Simulation summary

SiH2I2 + bare TiN(111) (Ti-terminated) system, coverage 1.08 per nm², reacted: split into SiH (on Ti), H (on Ti) and 2 × I (on Ti), 1 Si-H and 2 I-Si bonds opened by rev-vdW-DF2 -> shortest I_ads–Ti_surf bond distance 2.77 Å
monoclinic (P21/c) Hf0.5Zr0.5O2 with Ca on 6.25% of the cation sites and Ta on 12.5% of the cation sites, stress-free, one quasi-random Hf13Zr13Ta4Ca2O64 cell by r2SCAN+rVV10 (remark: not checked against measurements) -> BH 176 GPa, Hill shear modulus, GH 96 GPa
*CH2CHCH → *CHCHCH + *H over Ir(100) by rev-vdW-DF2 -> r(C···H) of the scissile bond in the transition structure 1.47 Å, rigid-slab imaginary frequency at the first-order saddle point, given as a positive number 697 cm^-1, net QTAIM charge on the adsorbate in the transition state -0.30 e, ZPE(TS) − ZPE(reactant state) -0.08 eV
oxidative addition (OA) saddle point of the gas-phase reaction Mo(CO)5 + H2S → MoH(SH)(CO)5, S = 0 pathway by ωB97X-D3(BJ) -> magnitude of the imaginary vibrational frequency 710 cm^-1, length of the extra carbon-hydrogen bond connecting the two reaction partners 1.79 Å, Mayer bond order of the extra carbon–hydrogen bond connecting the two reactant fragments 0.15, sum of Hirshfeld charges on the atoms of the first reactant 0.17 e
amorphous multicomponent oxide with In, Ga and Zn cations in a mole ratio of 2:3:1, Ga atom (bonded to 5 O at 1.87 to 2.01 Å), defect-free, melt-quenched sample 3 by r2SCAN meta-GGA (remark: such values missed their lab check; a learned potential made the glass) -> quadrupole interaction constant C_Q of the ⁷¹Ga nucleus -7.5 MHz, EFG tensor asymmetry 0.32
cleavage of the Ge–Se bond by HCl in water for the GeH2(OH)-SeGeH3 cluster model of GeSe, associative route in 1 M pre-associated etchant with 3 extra explicit solvent waters by ωB97M-V/C-PCM//B3LYP-D4 (remark: this method missed its lab check; the change with temperature is unreliable) -> base-10 logarithm of the per-bond Eyring rate in s⁻¹ at 80 °C and a pre-associated etchant concentration of 1 mol L⁻¹ 1.4
alpha-Al2O3, vacancy-Ca pair (v_O–Ca_Al), charge +2, spin 1/2, about C1 symmetry, nucleus: Ca with 8 O at 2.10 to 2.79 Å, part of the defect, 2.78 Å from the atom with the most spin by HSE06 hybrid DFT -> ⁴³Ca quadrupolar coupling constant CQ -7.18 MHz, asymmetry parameter of the electric-field-gradient (EFG) tensor 0.46, ∫(ρ↑ − ρ↓) dV over the atom's Voronoi cell 0.000 electrons, s-projected spin magnetization within the atom's PAW sphere -0.001 electrons, integrated d spin density inside the atomic PAW sphere -0.001 electrons
CuBr (110), reaction Cu* + Br* + Hhfac(g) → Cu(hfac)* + HBr(g) at a top Cu atom (originally bonded to 3 Br), periodic surface cell, 1.78 nm² in area by HSE06-D3(BJ)//r2SCAN+rVV10 (remark: not checked against measurements; a state may be metastable; the whole slab distorted, so it may not be the real surface) -> reaction energy of the ligand uptake step 1.36 eV
adsorbate-free hexagonal La2O3(0001) surface, reaction La(tfac)3* + 3 H* (on O) → La vacancy holding 3 H + La(tfac)3(g) (tfac = trifluoroacetylacetonate) at a top La atom (originally bonded to 6 O), periodic surface cell, 1.20 nm² in area by HSE06-D3(BJ)//r2SCAN+rVV10 (remark: not checked against measurements; crowded by its periodic images) -> etch product desorption energy 4.98 eV
amorphous multicomponent oxide with In, Ga and Zn cations in a mole ratio of 2:1:3, Zn atom (bonded to 4 O; to 5 O without the defect; 3.95 Å from the defect) at an O vacancy holding one H (charge +1; as H on metal; the missing O was bonded to 1 Ga and 3 Zn; nearest metals Zn at 1.8 Å, Zn at 2.0 Å, Zn at 2.3 Å, Ga at 2.9 Å and Zn at 3.4 Å) by HSE06 on r2SCAN geometries (remark: such values missed their lab check; a learned potential made the glass) -> ⁶⁷Zn quadrupolar coupling constant C_Q 27.2 MHz
Nb3Al (Pm-3n), free-standing 0.58 nm diameter [110] nanowire, 11 atoms per unit cell, composition Al3Nb8, T = 300 K, transport along the wire axis by r2SCAN meta-GGA (remark: not checked against measurements; partly reconstructed from the ideal cut; magnetic here, unlike the bulk, perhaps spuriously; functionals differ widely on its moments) -> ballistic quantum conductance at ΔEF = -0.2 eV 0.693 G₀, ballistic quantum conductance at ΔEF = -0.1 eV 0.739 G₀, ballistic quantum conductance at ΔEF = +0.1 eV 0.681 G₀, ballistic quantum conductance at ΔEF = +0.2 eV 1.49 G₀
β-Si3N4, H-O pair (H_i–O_N), N site surrounded by 3 Si atoms averaging 1.73 Å away, m_tot(q = -1) = 1 μB, m_tot(q = -2) = 0 μB, q = -2 not in its ground-state configuration by HISS (remark: one charge is never the lowest (negative U); a lower electronic state was found; the pair isn't bound at some charges; such values missed their lab check) -> structural relaxation energy of the q = -1 state from the atomic positions of the q = -2 state 2.23 eV, Huang–Rhys factor S for relaxation in charge state -1 from the geometry of charge state -2 43, effective phonon energy ħΩ in charge state -1, along the -1/-2 configuration coordinate 49 meV, structural relaxation energy of the q = -2 state from the atomic positions of the q = -1 state 1.68 eV, Huang–Rhys factor S for relaxation in charge state -2 from the geometry of charge state -1 29, effective phonon energy ħΩ in charge state -2, along the -1/-2 configuration coordinate 55 meV
C substituting for Si at the coincidence interface of tetragonal MoSi2(110) with N-terminated TiN(111), one solute atom per 0.71 nm², matched at 4:9 surface cells, rotated by 0.1°, TiN strained by 0.9% and 0.6% by r2SCAN meta-GGA (remark: this method missed its lab check; an idealized interface, with no sites tried inside the TiN; the fracture surfaces are metastable) -> change in ideal work of separation per segregant atom, Rice-Wang thermodynamic model, segregant on the TiN fracture surface (negative if embrittling) 0.25 eV, ΔW_sep/A, solute on the TiN fracture surface 0.06 J/m²
bare rutile GeO2(110), recoil ejection of Ge from the surface, kick along the outward normal to the Ge atom, which has 6 Ge-O bonds to the surface and lies 1.09 Å below the highest atom, 1.07 nm² cell at 0 K, one trajectory after a recoil of 9.053 eV, the departing fragment being the kicked atoms with any ligands that hung on them, less any that have broken away by r2SCAN molecular dynamics (remark: may be off, as the trajectory didn't conserve energy well) -> F_restore on the departing fragment, t = 10.76 fs 7.06 eV/Å, F_restore on the departing fragment, t = 25.04 fs 2.50 eV/Å, F_restore on the departing fragment, t = 42.11 fs 2.42 eV/Å, F_restore on the departing fragment, t = 60.11 fs 2.14 eV/Å, F_restore on the departing fragment, t = 87.11 fs 1.17 eV/Å, F_restore on the departing fragment, t = 132.11 fs 0.34 eV/Å
Mo(110), with half a layer of O in threefold hollows (2×1), band of the symmetric Mo-N stretch of NH2 bonded to two Mo (one mode per cell) at the reacting site after the step NH3 → NH2* + H* (NH3 dissociates at a bond to H), 1.1 nm² cell by rev-vdW-DF2 (remark: the product may have lower forms) -> average length of the stretching bonds 2.168 Å
alpha-quartz SiO2 (P3221), Ga-As pair (Ga_Si–As_Si), most favourable atomic arrangement for each defect charge by r2SCAN meta-GGA (remark: not checked against measurements) -> algebraically smallest eigenvalue of Pij, the elastic dipole tensor, in the 0 charge state (positive if the crystal expands) -1.1 eV, second-largest principal component of the elastic dipole tensor for charge state 0 (positive if the defect expands the lattice) 1.6 eV, largest eigenvalue of the defect force-dipole tensor at charge 0 (positive when the defect expands the lattice) 3.7 eV